DFT results

Calculations on a Ta substitutional on Sn in tetragonal HfSnO₄ (space group P4̄m2, #115) (site fraction 1/4) with DFT (r2SCAN) yield a substitution energy of -3.5 eV.